Compound; Symmetry; Case; Functional; Remark; Result
A15 PtMo₃; Pm-3n; -; DFT-LDA; -; electronic density of states near the Fermi level (within about 0.4 eV) 0.979 states/eV per atom
TlBaSb; P6₃mc; -; DFT (PBEsol); -; compression modulus 31 GPa
GaCoMnNb; F-43m; (110) face, film thickness 10.4 Å; DFT-LDA; -; "electronic density of states near the Fermi level (within about 0.2 eV) 0.748 states/eV per atom; DOS spin polarization near E_F -26.87 %; largest atomic spin magnetic moment 3.082 Bohr magnetons"
RuWTi₂; P4/mmm; (110) face, film thickness 4.3 Å; optB88-vdW; -; E_vac − E_F 4.18 eV
Ag₉Cu₂Ti₁₆; C2/m; closely spaced dopants; MACE-MPA-0 (machine-learned potential); -; energy change ΔE on forming the pair from isolated defects -0.216 eV
ordered Ga₀.₇Al₀.₃; C2/m; (110) face, film thickness 11.5 Å; r2SCAN meta-GGA; -; surface formation energy 0.55 J m-2
SC16 GaAs; Pa-3; V substituting for Ga, 1 in 16; r2SCAN meta-GGA; -; "total magnetization of the cell 2 Bohr magnetons; largest atomic spin magnetic moment 2.028 Bohr magnetons"
RhZrMg; P4/nmm; (100) face, film thickness 13.0 Å; DFT-LDA; -; electronic density of states near the Fermi level (within about 0.2 eV) 0.659 states/eV per atom
CdLiRbTe₂; I-4m2; -; r2SCAN meta-GGA; -; "elastic constant C33 33.22 GPa; elastic constant C44 6.81 GPa; Poisson's ratio from the Hill-averaged bulk and shear moduli 0.279; longitudinal wave speed c_L in a polycrystal 2.689 km/s; polycrystalline transverse sound velocity 1.488 km/s; θ_D^el 154.4 K"
Ga₃Pt₄ScLa₂; P-4m2; neutral Pt antisite on the Ga site (8-fold site), 30-atom supercell; HSE06 hybrid DFT; -; electronic density of states near the Fermi level (within about 0.4 eV) 0.536 states/eV per atom
CoAgCu; C2/m; neutral Co vacancy, 36-atom cell, from the pure elements; DFT (PBEsol); -; energy of formation 1.02 eV
BaSiO₃; P2₁2₁2₁; (001) face, film thickness 6.2 Å; rigid-ion Morse (force field); -; surface formation energy 0.53 J m-2
Ir₇Mn; I4/mmm; -; DFT (PBEsol); -; "electronic density of states near the Fermi level (within about 0.4 eV) 0.948 states/eV per atom; largest atomic spin magnetic moment 2.752 Bohr magnetons"
RuCoP₂; P2₁/m; (001) face, film thickness 11.5 Å; r2SCAN+rVV10; -; computed band-gap energy 0.00 eV
Ir₃Ti₄; P-1; neutral vacancy on the Ti sublattice (site 5 of 5), 28-atom supercell; r2SCAN meta-GGA; -; electronic density of states near the Fermi level (within about 0.4 eV) 0.795 states/eV per atom
Al₃PtMg₃Ge₂; P-62m; (10-10) face, film thickness 17.5 Å; v2-sregTM; -; E_vac − E_F 3.95 eV
Pd7Cu2; C2/m; -; r2SCAN meta-GGA; -; "electronic density of states near the Fermi level (within about 0.4 eV) 1.210 states/eV per atom; Hill-averaged shear modulus G_H 50.64 GPa; Young's modulus E in the Hill approximation 138.9 GPa; Poisson's ratio from the Hill-averaged bulk and shear moduli 0.371; longitudinal wave speed c_L in a polycrystal 4.676 km/s; polycrystalline transverse sound velocity 2.115 km/s"
Al₆PAs₅; R3; -; HSE06 hybrid DFT; -; formation energy from the elements -0.65 eV atom⁻¹
SrZnF4; I41/a; (001) surface, 11.6 Å film; MACE-MPA-0 (machine-learned potential); -; surface formation energy 0.43 J m-2
Zn₂Cd₅Se₃Te₄; R3m; neutral vacancy on the Zn sublattice (next to 1 Se and 3 Te), 42-atom cell, μ_i = μ_i(pure element); r2SCAN meta-GGA; -; energy of formation 2.98 eV
Bi₈Ni₃La₄; P-4m2; substitutional Pb on the Bi site (site 2 of 4), 1 of 16 replaced; DFT (PBEsol); -; substitutional energy 0.46 eV
MgTl2Cl4; C2/m; -; MS0; -; reciprocal of the direction-averaged inverse hole effective mass 1.174 m₀
SnSc₆MgN₈; P-42m; neutral vacancy on the N sublattice (next to 3 Sc and 1 Sn), 32-atom cell, μ_i = μ_i(pure element); r2SCAN+rVV10; doubtful: it includes the strain energy of another functional's geometry; energy of formation 3.14 eV
AlCo₂FeC; P2/m; -; DFT (PBEsol); -; "electronic density of states near the Fermi level (within about 0.4 eV) 0.821 states/eV per atom; DOS spin polarization near E_F -16.06 %; largest atomic spin magnetic moment 0.377 Bohr magnetons"